Simulation summary

We ran PBE on CuBiTeSe (Pmc21) and found that its ΔH_f is -0.15 eV per atom.
When a neutral Si-on-Ge antisite defect (Si_Ge) (site 3 of 4) in triclinic Ge4SnSiN8 (P1, #1) (simulation box of 28 atoms) is calculated with PBE, the avg. 1NN radial relaxation around the defect (+ outward, − inward) is -0.099 Å and the largest atomic shift in the host crystal is 0.114 Å.
When the (11-20) surface of 15R-ZnS (R3m) (5.7 Å film) is calculated with PBE+D3 (remark: doubtful: it includes the strain energy of another functional's geometry), the γ_surf is 0.72 J/m².
We ran LDA on an atomically thin sheet of tetragonal SnCuO2 (P4mm, #99) (3L) (remark: doubtful) and found that its electron work function is 5.12 eV.
We ran PBE on the (11-20) surface of MgZnO2 (R-3m) (9.0 Å film) and found that its VBM depth below vacuum is 4.42 eV.
We ran PBEsol on the (11-20) facet of rhombohedral GeSnC2 (R3m, #160) (6.8 Å thick film) and found that its average DOS within approximately ±0.2 eV of the Fermi level is 0.179 states/eV per atom.
We ran PET-OMat-S (machine-learned potential) on rhombohedral Cr2Te3 (R-3, #148) and found that its bulk modulus K is 33 GPa.
When the (100) facet of orthorhombic HfO2 (Pca21, #29) (5.3 Å thick film) is calculated with r2SCAN (remark: doubtful: it includes the strain energy of another functional's geometry), the γ_surf is 1.47 J/m².
We ran r2SCAN on substitutional S (S_Se) in cubic Se (Pm-3m, #221) (1 out of 64) (remark: doubtful) and found that its energy of substitution is 0.69 eV.
We ran WC on beta-WB and found that its average DOS within approximately ±0.2 eV of the Fermi level is 0.409 states/eV per atom and its average electron speed at the Fermi level is 6.566 10⁵ m/s.
When Nb substituting for Zr (site 2 of 2) in HfZr3O8 (Amm2) (1 in 6) is calculated with r2SCAN, the a-axis length is 3.592 Å, the b-axis lattice constant is 7.179 Å, the c-axis length is 10.36 Å, the mean dopant-site bond length (CN = 4) is 2.002 Å and the volume change per atom is -0.762 %.
We ran r2SCAN on Cd substituting for Al (4-fold site) in PtCuAl4 (R-3m) (1 in 16) and found that its a-axis length is 4.138 Å, its c-axis length is 20.35 Å, its mean dopant-site bond length (CN = 4) is 2.634 Å and its volume change per atom is 1.748 %.